Simulation summary

Au₂AsPO₈ in P4̄; r2SCAN; hole mass (harmonic mean over directions) 2.800 m_e; shear modulus (Hill average) 41.88 GPa; Young's modulus (Hill average) 102.8 GPa; energy of mixing from AuAsO4 and AuPO4 in the I-4 structure 7.238 meV/atom; Poisson's ratio (Hill average) 0.228; longitudinal speed of sound in a polycrystal 4.226 km/s
ScBi3Se6 in P21/m; r2SCAN; hole mass (harmonic mean over directions) 1.004 m_e; shear modulus (Hill average) 10.07 GPa; Young's modulus (Hill average) 27.29 GPa; Poisson's ratio (Hill average) 0.355; longitudinal speed of sound in a polycrystal 2.577 km/s
SnAu₂BaS₄ in I222; PBEsol; hole mass (harmonic mean over directions) 0.477 m_e; shear modulus (Hill average) 10.44 GPa; Young's modulus (Hill average) 28.27 GPa; Poisson's ratio (Hill average) 0.355; longitudinal speed of sound in a polycrystal 2.700 km/s
arsenic trioxide in C2, ultrathin sheet, 4-layer stack; BEEF-vdW; hole mass (harmonic mean over directions) 1.111 m_e
Pt₂SnO₆ in C2/m, ultrathin sheet, 2-layer stack; r2SCAN+D3(BJ)-ATM; hole mass (harmonic mean over directions) 2.091 m_e
InGa4Sb5 in Imm2; r2SCAN+D4 (remark: doubtful: the gap is so narrow that the bands may be inverted); hole mass (harmonic mean over directions) 0.044 m_e
V₂CaSr₂O₈ in Cm; LDA (remark: doubtful); hole mass (harmonic mean over directions) 2.352 m_e
TaBaNO₂ in Imma; vdW-DF3-opt1; hole mass (harmonic mean over directions) 0.268 m_e
Sn₄SSe₇ in Cm; HSE03 (remark: doubtful); hole mass (harmonic mean over directions) 0.433 m_e
digallium pentatelluride in Cmc2₁, ultrathin sheet, 1L; rVV10; hole mass (harmonic mean over directions) 0.457 m_e
NbTa₃Ag₄O₁₂ in Im3̄m; MS1; hole mass (harmonic mean over directions) 1.621 m_e
Mg2Cd2TeSe3 in C2; r2SCAN; hole mass (harmonic mean over directions) 0.429 m_e; shear modulus (Hill average) 15.66 GPa; Young's modulus (Hill average) 42.29 GPa; energy of mixing from MgCdSe2 and MgCdTe2 in the I-42d structure 9.475 meV/atom; Poisson's ratio (Hill average) 0.350; longitudinal speed of sound in a polycrystal 3.864 km/s